First-principles data

La2Be2O4Te [C222, no. 21] by PBE → volume 16 Å³/atom
GdBi2O4Cl [P4/mmm] by r²SCAN → bulk modulus B 76 GPa